rhombohedral thallium hexafluoroantimonate (TlSbF₆) (R3̄); GGA-PBEsol; direction-averaged hole mass mh (harmonic mean): 3.107 m_0; polycrystalline shear modulus in the Voigt-Reuss-Hill approximation: 7.09 GPa; Young's modulus (Voigt–Reuss–Hill average): 18.65 GPa; relative energy E_rel (reference: R3̄m structure): -1.06 meV/atom; longitudinal acoustic velocity (polycrystalline average): 2.162 km/s
monoclinic ordered GaTe₀.₂₅S₀.₇₅ (Pm), +3.38% shear strain between [100] and [010]; rev-vdW-DF2; direction-averaged hole mass mh (harmonic mean): 0.338 m_0; ΔE vs. the undeformed cell: 2.829 meV/atom; shear stress: 1.107 GPa
monoclinic C₂N₂O₆S₂ (C2/c), at 6 GPa; r2SCAN+rVV10 (remark: doubtful); direction-averaged hole mass mh (harmonic mean): 4.369 m_0
orthorhombic C₂N₂O (Cmce); GGA-PBEsol (remark: doubtful); direction-averaged hole mass mh (harmonic mean): 2.335 m_0
orthorhombic scandium niobate (ScNbO₄) (Cmmm), -0.8% uniaxial strain along [100]; r²SCAN; direction-averaged hole mass mh (harmonic mean): 2.043 m_0; ΔE vs. the undeformed cell: 1.165 meV/atom; σ_uniaxial (tensile > 0): -3.432 GPa
tetragonal Na₂ScH₅ (P4/mmm); SCAN; direction-averaged hole mass mh (harmonic mean): 0.886 m_0
ZnTe (F-43m), +3.38% shear strain between [110] and [001]; GGA-PBEsol; direction-averaged hole mass mh (harmonic mean): 0.195 m_0; ΔE vs. the undeformed cell: 3.211 meV/atom; shear stress: 1.088 GPa [measured: unstrained ZnTe (zincblende, F-43m): hole mass = 0.65 m_e]
hexagonal CaCdOS (P6₃mc), +1.5% uniaxial strain along [0001], other dimensions held; DFT-LDA; direction-averaged hole mass mh (harmonic mean): 0.479 m_0
rhombohedral LaTlSeTe (R3m); WC; direction-averaged hole mass mh (harmonic mean): 0.323 m_0
trigonal Al₆As₅Sb (P3m1); DFT-LDA; direction-averaged hole mass mh (harmonic mean): 0.283 m_0
LiAlTe2 (I-42d), on the lattice of LiGaTe2; rSCAN; direction-averaged hole mass mh (harmonic mean): 0.465 m_0
trigonal SiSeO (P3₁); TASK; direction-averaged hole mass mh (harmonic mean): 1.041 m_0
InBiSb2S3Te3 (Pm); rev-vdW-DF2 (remark: doubtful: the gap is so narrow that the bands may be inverted); direction-averaged hole mass mh (harmonic mean): 0.334 m_0
monoclinic SbGa₃N₄ (Cm); r²SCAN; direction-averaged hole mass mh (harmonic mean): 0.846 m_0
SnSi2O6 (C222); rev-vdW-DF2 (remark: doubtful); direction-averaged hole mass mh (harmonic mean): 1.956 m_0
triclinic Y₄Bi₂Se₉ (P1̄); r2SCAN+D3(BJ); direction-averaged hole mass mh (harmonic mean): 1.041 m_0
monoclinic C₅H₁₀N₂Te₂ (C2/c); r2SCAN+D3(BJ); direction-averaged hole mass mh (harmonic mean): 1.117 m_0
orthorhombic AgHgSI (Pmma), +2.4% biaxial strain in the (001) plane, other dimensions held; GGA-PBEsol (remark: doubtful: it relaxed to a cell whose proportions differ from the given one's by over 8%); direction-averaged hole mass mh (harmonic mean): 1.323 m_0; ΔE vs. the undeformed cell: 6.135 meV/atom; direction-averaged in-plane stress σip (positive for tension): 1.490 GPa
tin disulfide (SnS₂), 2D slab; GGA-PBEsol; direction-averaged hole mass mh (harmonic mean): 0.448 m_0
cubic ordered Ge₀.₅Si₂.₅N₄ (F4̄3m); GFN1-xTB (tight binding); direction-averaged hole mass mh (harmonic mean): 0.848 m_0
B2SbAs (Cm), +3% uniaxial strain along [100]; r²SCAN; direction-averaged hole mass mh (harmonic mean): 0.272 m_0; ΔE vs. the undeformed cell: 10.76 meV/atom; σ_uniaxial (tensile > 0): 7.163 GPa
KIrSe2 (P-3m1); GAM; direction-averaged hole mass mh (harmonic mean): 1.074 m_0; polycrystalline shear modulus in the Voigt-Reuss-Hill approximation: 30.53 GPa; Young's modulus (Voigt–Reuss–Hill average): 76.51 GPa; elastic stiffness c11: 115.1 GPa; elastic stiffness c12: 34.65 GPa
monoclinic K₄CuAgSbBi (Cm); EV93; direction-averaged hole mass mh (harmonic mean): 1.570 m_0
monoclinic Cd₄GeSiO₈ (P2/m), +1.6% biaxial strain in the (010) plane; HSE (remark: doubtful: two programs disagree under PBEsol); direction-averaged hole mass mh (harmonic mean): 1.677 m_0